DFT results

With r2SCAN+rVV10 on r2SCAN geometries, we obtain for cleavage along the (100) plane of HfO2 (Pca2_1) (polar orthorhombic structure, axes b < c < a, cut between atomic planes 0.17 Å apart, with O outermost on both sides) (remark: not checked against measurements) a rigid work of separation (both faces together, unrelaxed) of 5.46 J/m² and a peak traction (in rigid separation, estimated at r2SCAN's peak opening) of 40.9 GPa.

With r2SCAN, we obtain for vacancy-assisted Ta migration in IrO2 (P4_2/mnm) (Ir sublattice, paired with V_Ir, rich limits at the elemental references or the onset of spontaneous vacancy formation, other compounds not considered) (remark: this method missed its lab check; a lower path may be missing; diffusion in real samples may be far faster) an activation energy of diffusion with equilibrium vacancies (Ir-rich) of 8.38 eV and an activation energy of diffusion with equilibrium vacancies (O-rich) of 5.52 eV.

Calculations on a Mo substitutional on Zn (MoZn) in Zn4SeS3 (P-43m) (chemically ordered alloy) with r2SCAN with HSE06 band edges (remark: less sure for a partly filled d or f shell; the host's gap may be too narrow) yield a transition level above valence band (+2/+1) of 1.18 eV, a transition level below conduction band (+2/+1) of 1.85 eV, a transition level above valence band (+1/0) of 1.88 eV, a transition level below conduction band (+1/0) of 1.16 eV, a transition level above valence band (0/-1) of 2.59 eV and a transition level below conduction band (0/-1) of 0.44 eV.

Calculations on (100)-oriented t-HfO2 (P42/nmc) between two rhodium (110) electrodes shorted together (8 cation planes, clamped to the polar-phase lattice, pseudocubic indexing, fourfold axis in-plane along the polar phase's long axis, fcc rhodium electrodes lattice-matched to the film, ideally abrupt, monodomain) with TASK on r2SCAN+rVV10 geometries (remark: the same calculation in HSE06 missed its lab check) yield an electron barrier (mean of both interfaces) of 2.72 eV and a hole barrier (mean of both interfaces) of 3.32 eV.

With r2SCAN on HSE06 geometries, we obtain for an O vacancy defect complexed with a N substitutional on O (VO–NO) in cubic Y2O3 (charge +2, spin 1/2, about C1 symmetry, nucleus: O with 4 Y at 2.16 to 2.35 Å, 3.13 Å from the atom with the most spin) a quadrupole coupling eQVzz/h of ¹⁷O of -1.08 MHz and a net spin on the atom (in its Voronoi cell) of 0.012 electrons.

Calculations on a Ga atom (bonded to 4 O; 3.55 Å from the defect) at an O vacancy holding one H (charge +1; as H on metal; the missing O was bonded to 2 In and 2 Ga; nearest metals Ga at 1.9 Å, In at 2.3 Å, Ga at 2.5 Å, In at 2.8 Å and Ga at 3.6 Å) in amorphous mixed oxide of indium, gallium and zinc in the atomic proportions 2:3:1 with LAK on r2SCAN geometries (remark: such values missed their lab check; a learned potential made the glass) yield a quadrupole coupling C_Q of ⁷¹Ga of -17.4 MHz.

Calculations on Sn-substituted InP (F-43m, 3.12% Sn occupancy on the P site, 6.1×10²⁰ cm⁻³) (periodic impurity array (q = 0), undoped r2SCAN+rVV10 latt. params., w/o SOC) with r2SCAN (remark: not checked against measurements; its carriers are neither clearly free nor bound; the valence band edge is ill-defined) yield a theoretical mean energy of the majority-spin impurity band in the gap (above the valence band edge) of 0.12 eV, a theoretical bottom of the majority-spin impurity band in the gap (above the valence band edge) of -0.02 eV, a theoretical top of the majority-spin impurity band in the gap (above the valence band edge) of 0.29 eV, a filling of the majority-spin impurity band in the gap of 79 %, a share on Sn of the majority-spin impurity band in the gap of 21 % and a share on Sn's neighbors of the majority-spin impurity band in the gap of 18 %.

With PBEsol on HSE06 geometries, we obtain for N on B's site in h-BN (P63/mmc) (at the measured lattice, charge +1, spin 1/2, about D3h symmetry, nucleus: B with 3 N at 1.45 Å, 3.63 Å from the atom with the most spin, mean of 6 alike) an isotropic ¹¹B hyperfine coupling a of 0.02 MHz, an axial ¹¹B hyperfine coupling b (A∥ = a + 2b) of 0.38 MHz, a quadrupole coupling eQVzz/h of ¹¹B of 3.44 MHz and a net spin on the atom (in its Voronoi cell) of 0.001 electrons.

Calculations on an In atom (bonded to 5 O; 3.75 Å from the defect) at interstitial H (charge -1; as a hydroxyl; nearest metals In at 2.4 Å, In at 2.7 Å, In at 2.7 Å, In at 3.3 Å and In at 3.4 Å) in non-crystalline In-Zn oxide of metal composition In:Zn = 2:1 with HSE06 on r2SCAN geometries (remark: such values missed their lab check, which had only other elements; a learned potential made the glass; it may ionize in a larger cell; metals trap two of the electrons, and in HSE06 such forms are almost never as stable as charge +1; the sign means little, as η is near 1) yield a quadrupole coupling C_Q of ¹¹⁵In of -240 MHz.

Calculations on inward migration of fluorine at the stepped (321) surface of molybdenum (10.8 F/nm² (6/cell), weakest-bound adatom, surface → subsurface (≤ 2.15 Å deep), most stable site of each, rest on the surface) with r2SCAN+rVV10 + harmonic transition-state theory on rescaled rev-vdW-DF2 geometries and vibrations (remark: not checked against measurements; a lower route may have been missed) yield a log10 of the rate constant in s⁻¹ (200 °C) of -43.9, a log10 of the rate constant in s⁻¹ (300 °C) of -34.1 and a log10 of the rate constant in s⁻¹ (400 °C) of -27.2.

With PBEsol, we obtain for the band of the rock of CH3 bonded to Si (mixed with the antisymmetric Si-C stretch of CH3 bonded to Si; the 2nd highest in wavenumber of 3 such; 2 modes per cell) at the reacting site before the step O-SiMe3* + ZrCp(NMe2)3 → O-Zr(C5H5)(NMe2)2* + SiMe3(NMe2) (earlier: SiMe3(NMe2) binds at O-H and loses NMe2 as HNMe2) on α-cristobalite SiO2(101) surface with 4.9 single silanol groups per nm² (1.6 nm² surface cell) (remark: not checked against measurements) an infrared intensity (per cell, field normal to the surface) of 0.1 km/mol.

With r2SCAN on HSE06 geometries, we obtain for Ni in an interstitial position (Ni(i)) in α-Al2O3 (charge -1, spin 1/2, about C1 symmetry, nucleus: O with 3 Al at 1.81 to 1.94 Å and 1 Ni at 1.98 Å, 1.98 Å from the atom with the most spin) (remark: this charge is never the stable one) a quadrupole coupling eQVzz/h of ¹⁷O of 2.06 MHz and a net spin on the atom (in its Voronoi cell) of 0.072 electrons.

Calculations on an O atom (bonded to 4 In; 3.23 Å from the defect) at interstitial H (charge -1; as a hydroxyl; nearest metals In at 2.3 Å, In at 2.4 Å, In at 2.7 Å, In at 2.9 Å and In at 2.9 Å) in non-crystalline In-Ga oxide of metal composition In:Ga = 3:1 with LAK on r2SCAN geometries (remark: such values missed their lab check; a learned potential made the glass; metals trap two of the electrons, and in HSE06 such forms are almost never as stable as charge +1) yield a quadrupole coupling C_Q of ¹⁷O of -1.85 MHz.

With harmonic transition-state theory on rev-vdW-DF2, we obtain for SiH(CH3)3(ads) → Si(CH3)3(ads) + H(ads) on Ru(0001) at a Cl precoverage of 5.9 nm⁻² (supercell area of 1.02 nm²) (remark: this method missed its lab check on clean surfaces' barriers; may be too fast, as any rise to the separated fragments isn't counted) a log10 of the forward rate constant in s⁻¹ (200 °C) of 9.4, a log10 of the forward rate constant in s⁻¹ (300 °C) of 9.8 and a log10 of the forward rate constant in s⁻¹ (400 °C) of 10.1.

Calculations on the reaction Rh(cod)(Cp)* + O* → Rh(cod)* + cyclo[CH(O)CHCHCHCH]* on Rh(211) (cod: 1,5-cyclooctadiene) with harmonic transition-state theory on r2SCAN+rVV10//rev-vdW-DF2 (remark: the same calculation in rev-vdW-DF2 missed its lab check on barriers; only an estimate, as no saddle converged; the slab's lower magnetic state isn't used) yield a log10 of the backward rate constant in s⁻¹ (300 °C, per site at unit coverages) of -4.2.

With rev-vdW-DF2, we obtain for a bilayer of GaSe-type In2SSe (S-In-In-Se from the bottom) in AbbA BaaB stacking (stacking notation starts at the bottom, capitals mark anions) (remark: not checked against measurements) a valence band maximum relative to the vacuum above of -5.887 eV and a conduction band minimum relative to the vacuum above of -4.792 eV.

Calculations on the etch step (*Si)(*SiH)2Si• + CH2F2(g) → (*Si)(*SiH)2SiF + CH2F(g) (the dangling bond taking F from CH2F2) on H-covered Si(110) with one adatom bound to each topmost Si (cell area 1.25 nm²) with r2SCAN+rVV10 (remark: this method missed its lab check on barriers; semilocal DFT tends to lower or remove radicals' barriers) yield an activation barrier (from the adsorbed state) of 0.93 eV, a transition-state energy (relative to the separated reactants) of 0.78 eV, a reverse barrier (from the adsorbed products) of 1.55 eV and an overall barrier (largest rise from any state to a later one, desorption included) of 0.93 eV.

Calculations on an O atom (bonded to 2 In and 1 Ga; 3.08 Å from the defect) at an O vacancy holding one H (charge +1; as H on metal; the missing O was bonded to 3 In and 1 Ga; nearest metals In at 2.0 Å, In at 2.1 Å, Ga at 2.4 Å, In at 2.6 Å and In at 3.8 Å) in amorphous In-Ga oxide (In:Ga = 1:1) with r2SCAN (remark: not checked against measurements; a learned potential made the glass; without the cell's charged background, about 0.2 eV higher per unit of positive charge; with the core hole its sign may differ) yield an initial-state O 1s binding-energy shift (relative to its element's mean in the defect-free film) of 0.16 eV and an initial-state O 1s binding-energy shift (relative to the same atom without the defect) of 0.11 eV.

With r2SCAN ΔSCF on r2SCAN+rVV10 geometries, we obtain for a surface Ti atom (bonded to 5 O, and to S of the adsorbate; 1.6 Å below the adsorbate-free surface's top heavy atom) beside intact adsorbed MeSH on (001)-oriented anatase TiO2 after surface hydroxylation (4.7 × 10¹⁴ terminal OH groups/cm²) (surface coverage 0.78 nm⁻²) (remark: its lab check passed, but had no case like this; the real surface's full reconstruction is left out; less sure for a transition metal in a compound) a core-level Ti 2p3/2 binding-energy shift (relative to the substrate's own line) of -0.20 eV, an initial-state part of the Ti 2p3/2 shift (relative to the substrate's own line) of -0.27 eV and a final-state (screening) part of the Ti 2p3/2 shift (relative to the substrate's own line) of 0.07 eV.

With r2SCAN, we obtain for an O atom (bonded to 3 In; 3.16 Å from the defect) at an O vacancy (charge 0; the missing O was bonded to 4 In; nearest metals In at 1.9 Å, In at 2.2 Å, In at 2.3 Å, In at 2.7 Å and In at 3.9 Å) in amorphous mixed oxide of indium, gallium and zinc in the atomic proportions 4:1:1 (remark: such values missed their lab check; a learned potential made the glass) a quadrupole coupling C_Q of ¹⁷O of 5.23 MHz and a field-gradient asymmetry η of 0.29.

Calculations on the band of the umbrella of SiH3 bonded to O (mixed with the antisymmetric deformation of SiH3 bonded to O; one mode per cell) at the reacting site before the step O-H* + O-SiH3* → (O)2SiH2* + H2 (earlier: SiH3(NiPr2) binds at O-H and loses NiPr2 as HNiPr2) on amorphous InGaZnO4 with 6.9 OH/nm² (1.2 nm² surface cell) with rev-vdW-DF2 (remark: such values missed their lab check in r2SCAN+rVV10; one small patch, and a learned potential made the glass) yield a harmonic wavenumber of 946 cm-1.

With rev-vdW-DF2, we obtain for an ordered monolayer of the carboxylic acid C8H8O2 (R-COOH → RCOO* + ½ H2, R = benzyl) on clean Ag(111) single-crystal surface (molecules packed at 3.47 per nm², 1 to a cell) (remark: this kind of calculation missed its lab check; such changes were mostly too negative) a change in work function on coating of -0.26 eV.

With HSE06 on r2SCAN geometries, we obtain for an O atom (bonded to 4 In; 2.59 Å from the defect) at interstitial H (charge -1; as a hydroxyl; nearest metals In at 2.5 Å, In at 2.6 Å, In at 2.7 Å, In at 2.9 Å and In at 3.0 Å) in amorphous In2O3 (remark: such values missed their lab check; a learned potential made the glass; it may ionize in a larger cell; metals trap two of the electrons, and in HSE06 such forms are almost never as stable as charge +1; the sign means little, as η is near 1) a quadrupole coupling C_Q of ¹⁷O of 1.11 MHz.

With LAK on r2SCAN geometries, we obtain for an In atom (bonded to 4 O; 3.68 Å from the defect) at an O vacancy holding two H (charge +2; as one H on metal and a hydroxyl; the missing O was bonded to 1 In and 3 Zn; nearest metals Zn at 1.7 Å, In at 1.9 Å, Zn at 2.2 Å, Zn at 2.7 Å and In at 3.3 Å) in amorphous In-Zn oxide (In:Zn = 1:2) (remark: such values missed their lab check, which had only other elements; a learned potential made the glass; the sign means little, as η is near 1) a quadrupole coupling C_Q of ¹¹⁵In of 179 MHz.